Simulation summary

With HSE06, we obtain for orthorhombic CuNi3O4 (Fmmm) a near-Fermi-level density of states (DOS, window half-width ≈ 0.4 eV) of 0.249 states/eV per atom and an excess enthalpy over a mechanical mixture of P42/mmc CuO and P42/mmc NiO of 26.06 meV per atom.
With HSE12, we obtain for a Zn-on-Ag substitution (Zn_Ag) in cubic Y2PdAg (Fm-3m) (1-in-8 replacement) a near-Fermi-level density of states (DOS, window half-width ≈ 0.4 eV) of 0.525 states/eV per atom.
With SOGGA, we obtain for a B-on-C substitution (B_C) (site 2 of 3) in rhombohedral Zr8C5N3 (R-3m) (1-in-10 replacement) (remark: doubtful: it includes the strain energy of another functional's geometry) a substitution energy E_sub of 0.87 eV.
Calculations on B2 RhAl with PBEsol yield an average volume per atom of 13.1 A^3/atom.
With SevenNet-l3i5 (machine-learned potential), we obtain for a (010) slab of monoclinic Ca3Zn2As4 (C2/m) (thickness t = 4.1 Å) a γ_surf of 0.66 J/m².
Calculations on the (101) surface of MoPt (P4/mmm) (6.8 Å film) with LDA yield a work function Φ of 5.46 eV.
Calculations on MgCdZnS3 (P63mc) with r2SCAN yield a hole effective mass (harmonic mean over directions) of 0.664 m_e.
Calculations on a Bi-on-Te substitution (Bi_Te) in trigonal Pt3TeSSe4 (P3m1) (1-in-4 replacement) with r²SCAN-L yield a near-Fermi-level density of states (DOS, window half-width ≈ 0.4 eV) of 0.240 states/eV per atom.
Calculations on monoclinic Na4SiCN4 (C2/m) with PBEsol yield a vt (polycrystal) of 2.938 km s⁻¹ and a Debye temperature from elastic constants of 403.1 K.
Calculations on the (10-10) surface of Ca2Ag (P-62m) (7.1 Å film) with PBEsol yield a calculated band gap of 0.00 eV.
Calculations on a neutral missing I atom (v_I) in trigonal KMnSbI6 (P312) (cell size N_atoms = 27) with HSEsol yield a calculated occupied-unoccupied gap of 1.403 eV, a cell spin magnetic moment of 16 μB and a maximum spin magnetic moment on a single atom of 4.515 μB.
Calculations on orthorhombic AgCuNiSn (Ama2) with r2SCAN yield a formation energy of 0.06 eV/atom.